DFT-PBE run on FeCoB2 (space group I-4m2), -2.25% biaxial strain in the (001) plane finished: magnetization M = 0.4 Bohr magnetons per atom
CHGNet 0.3.0 (machine-learned potential) run on ordered Sn0.5Ge0.5S0.5Te0.5 (space group R3m), -1.2% biaxial strain parallel to (0001) (remark: without LO-TO splitting) finished: highest-frequency Γ mode without LO–TO splitting = 173 cm^-1
DFT-PBEsol run on Co8 Nb1 Ti3 (space group R3m), -1.5% biaxial strain parallel to (11-20) (remark: doubtful) finished: ⟨dNN⟩ = 2.419 angstrom, minimum first-shell coordination distance d_min of Nb = 2.687 angstrom, distance from niobium to the furthest atom in its first coordination sphere = 2.878 angstrom
MACE-MPA-0 (machine-learned potential) run on ordered CdS0.5Se0.5 (space group P3m1), P3m1 configuration, 33% heteroatomic pairs finished: E_form = -0.6 eV/atom